At the r2SCAN level, Sc₂RuAl₃ (space group P6₃/mmc) shows a root-mean-square displacement of Sc along one axis at 0 K of 0.047 Å, a root-mean-square displacement of Ru along one axis at 0 K of 0.037 Å and a root-mean-square displacement of Al along one axis at 0 K of 0.050 Å.

According to r2SCAN, Ti₃VC₄ (space group Cmmm) (remark: without LO-TO splitting) has a highest phonon wavenumber at q = 0 (without LO–TO splitting) of 766 cm^-1.

At the r2SCAN level, γ-P₃N₅ shows a wavenumber ν̃ of the most intense IR line of 767 cm^-1, an IR intensity of the most intense mode of 4051 km/mol, an infrared intensity sum of 11637 km/mol and a maximum polar LO phonon wavenumber of 1297 cm^-1.

According to r2SCAN, BiScO₃ (space group R3c) (remark: signs depend on the cell's orientation) has an e15 component of the piezoelectric stress tensor of 2.83 C/m², an e22 component of the piezoelectric stress tensor of 1.69 C/m², an e31 component of the piezoelectric stress tensor of 3.26 C/m² and an e33 component of the piezoelectric stress tensor of 2.94 C/m².